Task: estimate the DFT (PBEsol) result for polar o-ZrO2 with 6.25% of the cations replaced by Ge (0 GPa, Zr30Ge2O64 quasirandom supercell, single configuration, single domain, 1-axis on the long axis, 3-axis on the polarization vector as defined from cubic fluorite) (remark: not checked against measurements).
Answer: second-order elastic constant C44 74 GPa, second-order elastic constant C55 62 GPa and second-order elastic constant C66 99 GPa

Q: What does r2SCAN meta-GGA give for Hf0.5Zr0.5O2:Ni (Pca2₁, 6.25% cation-site substitution, 3.12% of O sites vacant for charge balance) (0 GPa, Hf15Zr15Ni2O62 quasirandom supercell, single configuration, single domain, 1-axis on the long axis, 3-axis on the polarization vector as defined from cubic fluorite) (remark: not checked against measurements)?
A: The second-order elastic constant C44 is 76 GPa, the second-order elastic constant C55 is 74 GPa and the second-order elastic constant C66 is 101 GPa.

Q: What does r2SCAN meta-GGA give for Hf0.5Zr0.5O2:La (Pca2₁, 6.25% cation-site substitution, 1.56% of O sites vacant for charge balance) (0 GPa, Hf15Zr15La2O63 quasirandom supercell, single configuration, single domain, 1-axis on the long axis, 3-axis on the polarization vector as defined from cubic fluorite) (remark: not checked against measurements)?
A: The second-order elastic constant C44 is 85 GPa, the second-order elastic constant C55 is 75 GPa and the second-order elastic constant C66 is 109 GPa.

Task: estimate the DFT (PBEsol) result for Gd,Sc-codoped polar orthorhombic (Pca2_1) ZrO2 with Gd on 6.25% and Sc on 6.25% of the cation sites and compensating vacancies on 3.12% of the O sites (0 GPa, Zr28Gd2Sc2O62 quasirandom supercell, single configuration, single domain, 1-axis on the long axis, 3-axis on the polarization vector as defined from cubic fluorite) (remark: not checked against measurements; a more distorted form of the stress-free polar phase is lower).
Answer: second-order elastic constant C44 67 GPa, second-order elastic constant C55 64 GPa and second-order elastic constant C66 92 GPa

Q: What does DFT-LDA give for Si/Sn co-substituted Pca2₁ HfO2 (Si on 3.12% of cation sites, Sn on 3.12% of cation sites) (0 GPa, Hf30SiSnO64 quasirandom supercell, single configuration, single domain, 1-axis on the long axis, 3-axis on the polarization vector as defined from cubic fluorite) (remark: not checked against measurements)?
A: The second-order elastic constant C44 is 91 GPa, the second-order elastic constant C55 is 85 GPa and the second-order elastic constant C66 is 128 GPa.

Task: estimate the r²SCAN+rVV10 result for Hf0.5Zr0.5O2:Mn (Pca2₁, 3.12% cation-site substitution, 1.56% of O sites vacant for charge balance) (0 GPa, Zr16Hf15MnO63 quasirandom supercell, single configuration, single domain, 1-axis on the long axis, 3-axis on the polarization vector as defined from cubic fluorite) (remark: not checked against measurements).
Answer: second-order elastic constant C44 86 GPa, second-order elastic constant C55 86 GPa and second-order elastic constant C66 122 GPa

Q: What does r2SCAN meta-GGA give for polar orthorhombic (Pca21) Hf0.5Zr0.5O2 ((011) film at +2% biaxial strain, one quasi-random Hf16Zr16O64 cell, single domain, axis 1 the long one and 3 along the polarization as counted from fluorite) (remark: not checked against measurements)?
A: The second-order elastic constant C44 is 87 GPa, the second-order elastic constant C55 is 65 GPa and the second-order elastic constant C66 is 111 GPa.

Task: estimate the DFT-LDA result for polar orthorhombic (Pca21) HfO2 with Y on 6.25% of the cation sites and compensating vacancies on 1.56% of the O sites ((111) film at +2% biaxial strain, one quasi-random Hf30Y2O63 cell, single domain, axis 1 the long one and 3 along the polarization as counted from fluorite) (remark: not checked against measurements).
Answer: second-order elastic constant C44 82 GPa, second-order elastic constant C55 68 GPa and second-order elastic constant C66 109 GPa